amorphous Si2N2O with 1.7 NH2/nm², 3.4 OH/nm² and 3.4 NH/nm², after uptake of 5.1 HCl/nm², 1.18 nm² cell by r2SCAN+rVV10 (remark: a rebuilt layer, which a real surface needn't reach; from a provisional projection; one patch of a glass that a learned potential made; the starting surface has a lower form) -> mean ICOHP of the intact back bonds to N, O before the modification (surface Si bonded to 1 Cl of the added atoms) -8.65 eV, mean ICOHP of the intact back bonds to N, O after the modification (surface Si bonded to 1 Cl of the added atoms) -8.55 eV